Simulation summary

PBEsol on rescaled r2SCAN geometries predicts that a freestanding 1.19-nm-thick (001)-oriented thin film of orthorhombic PtSi (Pnma, orthorhombic) (atomic layers: 16, termination: Si on Pt (both faces), unrelaxed first interlayer spacing: 0.66 Å, temperature: 300 K, current direction: [010]) (remark: not checked against measurements) has a width-normalised ballistic conductance for a chemical potential shift of -0.2 eV of 7.97 G₀/nm, a width-normalised ballistic conductance for a chemical potential shift of -0.1 eV of 7.52 G₀/nm, a width-normalised ballistic conductance for a chemical potential shift of +0.1 eV of 6.77 G₀/nm and a width-normalised ballistic conductance for a chemical potential shift of +0.2 eV of 7.83 G₀/nm.
HSE06 predicts that Ru$_\text{Ge}$ in tetragonal GeSi$_{3}$ (P$\bar{4}$m2, tetragonal) (alloy with an ordered atomic arrangement) has a nearest-neighbour Ru–Si distance, charge state 0 of 2.30 angstrom and an off-centre displacement of the Ru atom at charge 0 of 0.03 angstrom.
HSE06 on r2SCAN geometries gives an O atom (bonded to 1 In and 3 Zn; 3.29 Å from the defect) at interstitial H (charge +1; as a hydroxyl; nearest metals Zn at 2.2 Å, Zn at 2.3 Å, In at 2.4 Å, Zn at 2.8 Å and In at 2.9 Å) in amorphous In-Zn-O with In:Zn = 1:1 (remark: such values missed their lab check; a learned potential made the glass) a C_Q(¹⁷O) of -2.34 MHz.
r2SCAN gives an O atom (bonded to 3 In and 1 Zn at 1.96 to 2.21 Å) in amorphous In-Ga-Zn oxide (In:Ga:Zn = 4:2:3) (defect-free, quenched sample 1) (remark: such values missed their lab check; a learned potential made the glass) a C_Q(¹⁷O) of 2.46 MHz and a quadrupole asymmetry parameter η of 0.63.